Calculated properties

* clean Rh(111), surface Rh atom (bonded to 9 Rh, and to 2 C of the adsorbate; 0.2 Å above the adsorbate-free surface's top heavy atom; one of 2 alike) beside reacted dicobalt hexacarbonyl tert-butylacetylene (split into C10H10Co2O4 (on Rh) and 2 × CO (on Rh)), surface coverage 1.01 nm⁻²: PBEsol ΔSCF on r2SCAN+rVV10 geometries (remark: its lab check passed, but had no case like this; other products may be lower) E_B(Rh 3d5/2) (E_F = 0, calibrated to one experimental line) 306.99 eV, Rh 3d5/2 chemical shift referenced to the substrate's own Rh 3d5/2 line -0.22 eV